DFT results

| crystal | symmetry | functional | remark | result |
|---|---|---|---|---|
| lithium metaplumbate | C2/c, monoclinic | DFT (r2SCAN) | - | effective hole mass m_h* along the direction of largest mass 4.887 m₀; separation ΔE between the top valence band and the next lower band at the hole band edge 0.17 eV |
| Ca₃Ga₂N₄ | C2/c, monoclinic | r²SCAN+rVV10 | - | effective hole mass m_h* along the direction of largest mass 1.82 m₀; separation ΔE between the top valence band and the next lower band at the hole band edge 0.28 eV; smallest splitting between the lowest and next conduction bands near the conduction band minimum 0.22 eV; minimum VB1–VB2 splitting over states near the VBM 0.19 eV; energy of the lowest opposite-spin conduction state above the conduction band minimum 0.00 eV; absolute VBM offset between spin channels 0.00 eV |
| BaZnSnS4 | I-4 | DFT (r2SCAN) | - | effective hole mass m_h* along the direction of largest mass 2.48 m₀; m*_DOS,h 1.81 m₀; separation ΔE between the top valence band and the next lower band at the hole band edge 0.61 eV; minimum VB1–VB2 splitting over states near the VBM 0.47 eV; electron–hole mass asymmetry (larger mean mass divided by smaller) 3.39; average effective mass of the heavier carrier 1.79 m₀ |
| Na₂PbSeBr₂ | I4/mmm, tetragonal | DFT (r2SCAN) | or more | effective hole mass m_h* along the direction of largest mass 50 m₀ |
| OsGaAl | P4/nmm, tetragonal | r²SCAN+rVV10 | - | effective hole mass m_h* along the direction of largest mass 0.30 m₀; separation ΔE between the top valence band and the next lower band at the hole band edge 1.45 eV; smallest splitting between the lowest and next conduction bands near the conduction band minimum 1.27 eV; minimum VB1–VB2 splitting over states near the VBM 1.29 eV; average effective mass of the heavier carrier 0.55 m₀; electron–hole directional contrast 1.6 |
| BaO | P63/mmc | DFT (r2SCAN) | - | effective hole mass m_h* along the direction of largest mass 1.69 m₀; separation ΔE between the top valence band and the next lower band at the hole band edge 0.53 eV; smallest splitting between the lowest and next conduction bands near the conduction band minimum 2.47 eV; minimum VB1–VB2 splitting over states near the VBM 0.16 eV; energy of the lowest opposite-spin conduction state above the conduction band minimum 0.00 eV; absolute VBM offset between spin channels 0.00 eV |
| SrPtBr6 | R-3m | r²SCAN+rVV10 | - | effective hole mass m_h* along the direction of largest mass 2.89 m₀; separation ΔE between the top valence band and the next lower band at the hole band edge 0.42 eV; smallest splitting between the lowest and next conduction bands near the conduction band minimum 0.00 eV; minimum VB1–VB2 splitting over states near the VBM 0.26 eV; largest effective mass of either carrier type along any direction 2.89 m₀; larger of the electron and hole density-of-states effective masses 1.91 m₀ |
| lead hexaselenohypodiphosphate | R3̄, rhombohedral | r²SCAN+rVV10 | - | effective hole mass m_h* along the direction of largest mass 0.76 m₀; separation ΔE between the top valence band and the next lower band at the hole band edge 0.44 eV; smallest splitting between the lowest and next conduction bands near the conduction band minimum 0.80 eV; minimum VB1–VB2 splitting over states near the VBM 0.26 eV |
| Sr₂GaHf₂N₅ | P3m1, trigonal | r²SCAN+rVV10 | - | effective hole mass m_h* along the direction of largest mass 6.76 m₀; separation ΔE between the top valence band and the next lower band at the hole band edge 0.00 eV; smallest splitting between the lowest and next conduction bands near the conduction band minimum 0.86 eV; minimum VB1–VB2 splitting over states near the VBM 0.00 eV; limited electron density-of-states effective mass 1.30 m₀ |
| AgLu₂CuSe₄ | P3m1, trigonal | a calculation of effective masses (r²SCAN on HSE06's structure, without spin-orbit coupling) | - | effective hole mass m_h* along the direction of largest mass 1.564 m₀; separation ΔE between the top valence band and the next lower band at the hole band edge 0.00 eV |
| alpha-SnO | P4/nmm | DFT (r2SCAN) | - | effective hole mass m_h* along the direction of largest mass 2.28 m₀; separation ΔE between the top valence band and the next lower band at the hole band edge 3.00 eV; smallest splitting between the lowest and next conduction bands near the conduction band minimum 0.00 eV; minimum VB1–VB2 splitting over states near the VBM 3.00 eV; r2SCAN mean in-plane electron effective mass m_e* 0.22 m₀ |
| CuInGeSe4 | I-4 | r²SCAN+rVV10 | - | effective hole mass m_h* along the direction of largest mass 0.87 m₀; separation ΔE between the top valence band and the next lower band at the hole band edge 0.05 eV; smallest splitting between the lowest and next conduction bands near the conduction band minimum 1.04 eV; minimum VB1–VB2 splitting over states near the VBM 0.00 eV; largest effective mass of either carrier type along any direction 0.87 m₀ |
| CdZnGe₂O₆ | R3, rhombohedral | DFT (r2SCAN) | - | effective hole mass m_h* along the direction of largest mass 5.91 m₀; separation ΔE between the top valence band and the next lower band at the hole band edge 0.32 eV; smallest splitting between the lowest and next conduction bands near the conduction band minimum 3.79 eV; minimum VB1–VB2 splitting over states near the VBM 0.04 eV |
| CaBi2Sb2O9 | Fmm2 | DFT (r2SCAN) | - | effective hole mass m_h* along the direction of largest mass 45.76 m₀; separation ΔE between the top valence band and the next lower band at the hole band edge 0.17 eV; smallest splitting between the lowest and next conduction bands near the conduction band minimum 1.61 eV; minimum VB1–VB2 splitting over states near the VBM 0.09 eV |
| KLaTiO₄ | P4/nmm, tetragonal | a calculation of effective masses (r²SCAN on HSE06's structure, without spin-orbit coupling) | - | effective hole mass m_h* along the direction of largest mass 32 m₀; separation ΔE between the top valence band and the next lower band at the hole band edge 0.53 eV; smallest splitting between the lowest and next conduction bands near the conduction band minimum 0.00 eV; minimum VB1–VB2 splitting over states near the VBM 0.10 eV |
| Ga₂OSe₂ | P3̄m1, trigonal | r²SCAN+rVV10 | - | effective hole mass m_h* along the direction of largest mass 4.97 m₀; separation ΔE between the top valence band and the next lower band at the hole band edge 0.00 eV; smallest splitting between the lowest and next conduction bands near the conduction band minimum 0.94 eV; minimum VB1–VB2 splitting over states near the VBM 0.00 eV; average in-plane hole effective mass 0.57 m₀ |
| Sr₂ZnO₂Cl₂ | I4/mmm, tetragonal | r²SCAN+rVV10 | or more | effective hole mass m_h* along the direction of largest mass 50 m₀ |
| Sr3WP4 | I-43m | DFT-PBE | - | effective hole mass m_h* along the direction of largest mass 0.48 m₀; m*_DOS,h 0.95 m₀; separation ΔE between the top valence band and the next lower band at the hole band edge 0.00 eV; minimum VB1–VB2 splitting over states near the VBM 0.00 eV; n-type N_v*K* 3.0 |
| K3CuAu2Bi2 | C2/m | r²SCAN+rVV10 | - | effective hole mass m_h* along the direction of largest mass 1.54 m₀; separation ΔE between the top valence band and the next lower band at the hole band edge 0.27 eV; smallest splitting between the lowest and next conduction bands near the conduction band minimum 0.76 eV; minimum VB1–VB2 splitting over states near the VBM 0.18 eV; average effective mass of the heavier carrier 0.51 m₀; electron–hole directional contrast 7.0 |
| Sr2SnO4 | Cmce | DFT (r2SCAN) | - | effective hole mass m_h* along the direction of largest mass 8.24 m₀; separation ΔE between the top valence band and the next lower band at the hole band edge 0.21 eV; smallest splitting between the lowest and next conduction bands near the conduction band minimum 2.08 eV; minimum VB1–VB2 splitting over states near the VBM 0.00 eV |
| MnGeTe₂ | I4₁/amd, tetragonal | r²SCAN+rVV10 | - | effective hole mass m_h* along the direction of largest mass 1.05 m₀; separation ΔE between the top valence band and the next lower band at the hole band edge 0.40 eV; smallest splitting between the lowest and next conduction bands near the conduction band minimum 0.03 eV; minimum VB1–VB2 splitting over states near the VBM 0.26 eV |
| MgTe | Fm-3m | r²SCAN+rVV10 | - | effective hole mass m_h* along the direction of largest mass 0.58 m₀; separation ΔE between the top valence band and the next lower band at the hole band edge 0.00 eV; smallest splitting between the lowest and next conduction bands near the conduction band minimum 2.46 eV; minimum VB1–VB2 splitting over states near the VBM 0.00 eV |
| Pb₂OSe | Pmmn, orthorhombic | r²SCAN+rVV10 | - | effective hole mass m_h* along the direction of largest mass 22.22 m₀; separation ΔE between the top valence band and the next lower band at the hole band edge 0.52 eV; smallest splitting between the lowest and next conduction bands near the conduction band minimum 1.75 eV; minimum VB1–VB2 splitting over states near the VBM 0.32 eV; average in-plane electron effective mass 0.70 m₀ |
| BaPb₄S₅ | I4/m, tetragonal | r²SCAN+rVV10 | - | effective hole mass m_h* along the direction of largest mass 0.77 m₀; separation ΔE between the top valence band and the next lower band at the hole band edge 0.53 eV; smallest splitting between the lowest and next conduction bands near the conduction band minimum 0.47 eV; minimum VB1–VB2 splitting over states near the VBM 0.27 eV; energy of the lowest opposite-spin conduction state above the conduction band minimum 0.00 eV; absolute VBM offset between spin channels 0.00 eV |
| Ca3Sb5AsO18 | P321 | DFT (r2SCAN) | - | effective hole mass m_h* along the direction of largest mass 49.9 m₀; separation ΔE between the top valence band and the next lower band at the hole band edge 0.11 eV; smallest splitting between the lowest and next conduction bands near the conduction band minimum 2.14 eV; minimum VB1–VB2 splitting over states near the VBM 0.00 eV; energy of the lowest opposite-spin conduction state above the conduction band minimum 0.00 eV; absolute VBM offset between spin channels 0.00 eV |
| calcium metagermanate perovskite | Pnma, orthorhombic | DFT (r2SCAN) | - | effective hole mass m_h* along the direction of largest mass 2.62 m₀; separation ΔE between the top valence band and the next lower band at the hole band edge 0.00 eV; smallest splitting between the lowest and next conduction bands near the conduction band minimum 2.90 eV; minimum VB1–VB2 splitting over states near the VBM 0.00 eV; energy of the lowest opposite-spin conduction state above the conduction band minimum 0.00 eV; absolute VBM offset between spin channels 0.00 eV |
| GaGeTe | P-3m1 | r²SCAN+rVV10 | - | effective hole mass m_h* along the direction of largest mass 1.64 m₀; separation ΔE between the top valence band and the next lower band at the hole band edge 0.48 eV; smallest splitting between the lowest and next conduction bands near the conduction band minimum 0.59 eV; minimum VB1–VB2 splitting over states near the VBM 0.36 eV; average effective mass of the heavier carrier 0.39 m₀ |
| Ca₃SnH₂ | Cmcm, orthorhombic | DFT (r2SCAN) | - | effective hole mass m_h* along the direction of largest mass 2.24 m₀; separation ΔE between the top valence band and the next lower band at the hole band edge 0.22 eV; smallest splitting between the lowest and next conduction bands near the conduction band minimum 0.66 eV; minimum VB1–VB2 splitting over states near the VBM 0.13 eV; p-type N_v*K* 2.2 |
| YAgSe₂ | P2₁2₁2₁, orthorhombic | DFT (r2SCAN) | - | effective hole mass m_h* along the direction of largest mass 0.86 m₀; separation ΔE between the top valence band and the next lower band at the hole band edge 0.37 eV; smallest splitting between the lowest and next conduction bands near the conduction band minimum 0.00 eV; minimum VB1–VB2 splitting over states near the VBM 0.26 eV |
| CaC2-type barium peroxide | - | DFT (r2SCAN) | - | effective hole mass m_h* along the direction of largest mass 5.81 m₀; separation ΔE between the top valence band and the next lower band at the hole band edge 0.00 eV; smallest splitting between the lowest and next conduction bands near the conduction band minimum 1.69 eV; minimum VB1–VB2 splitting over states near the VBM 0.00 eV |
| chalcopyrite zinc tin phosphide | - | r²SCAN+rVV10 | - | effective hole mass m_h* along the direction of largest mass 0.41 m₀; separation ΔE between the top valence band and the next lower band at the hole band edge 0.00 eV; smallest splitting between the lowest and next conduction bands near the conduction band minimum 0.21 eV; minimum VB1–VB2 splitting over states near the VBM 0.00 eV; energy of the lowest opposite-spin conduction state above the conduction band minimum 0.00 eV; absolute VBM offset between spin channels 0.00 eV |
| 2H-lead diiodide | - | r²SCAN+rVV10 | - | effective hole mass m_h* along the direction of largest mass 1.21 m₀; separation ΔE between the top valence band and the next lower band at the hole band edge 0.80 eV; smallest splitting between the lowest and next conduction bands near the conduction band minimum 0.80 eV; minimum VB1–VB2 splitting over states near the VBM 0.68 eV; limited electron density-of-states effective mass 0.45 m₀ |